| Formula | Symmetry | Case | Method | Computed band gap [eV] | lab value |
|---|---|---|---|---|---|
| tetragonal Sc₂Ir₄SnGe | P4/mmm, No. 123 | SL with (m, n) = (1, 1) | SCAN | 0.00 | - |
| orthorhombic AgPSe | Pnma, No. 62 | - | HSE06 | 0.00 | - |
| tetragonal NbMoWAl | P4/mmm, No. 123 | SL with (m, n) = (2, 2) | HSE06 | 0.00 | - |
| Cu3Ir | P63/mmc | - | LDA | 0.00 | - |
| monoclinic Ca₂ZnCdP₂ | P2/m, No. 10 | SL with (m, n) = (2, 2) | PBEsol | 0.88 | - |
| orthorhombic Rh₅Pb | Cmmm, No. 65 | - | BEEF-vdW | 0.00 | - |
| orthorhombic Co₂CuSn | Amm2, No. 38 | - | SOGGA | 0.00 | - |
| tetragonal Zr₄CN₂ | I4̄m2, No. 119 | - | LDA+SOC | 0.00 | - |
| tetragonal nickel(II) oxide | P4₂/mmc, No. 131 | - | HSEsol | 2.17 | NiO (phase not stated): band gap 4.0 eV (charge-transfer gap) |
| orthorhombic Mo₂B₃ | Cmcm, No. 63 | - | HSE06 | 0.00 | - |
| BaSrCaMgCd2Sb2As2 | Cm | 2 + 2 superlattice | HSE06 | 0.87 | - |
| tetragonal Zn₂VSe₄ | I4̄, No. 82 | - | optB88-vdW | 0.00 | - |
| WZ gallium(III) arsenide | - | - | rMGGAC | 2.01 | GaAs (F-43m): band gap 1.42 eV (298 K, direct) |